First-principles data

gaseous AlCl2(dmp) (name: dichloro(3-dimethylaminopropyl)aluminium) was studied in r2SCAN-D4//ωB97X-D3(BJ) (remark: not checked against measurements), where its vertical ionization energy equals 9.00 eV and its adiabatic ionization energy equals 8.11 eV.
gaseous SiI(OMe)2 (name: iododimethoxosilicon) was studied in B2GP-PLYP-D3(BJ)//ωB97X-D3(BJ) (remark: not checked against measurements), where its vertical ionization energy equals 7.74 eV, its adiabatic ionization energy equals 6.45 eV, its vertical electron affinity equals 1.16 eV, its adiabatic electron affinity equals 2.28 eV and its anion vertical detachment energy equals 3.04 eV.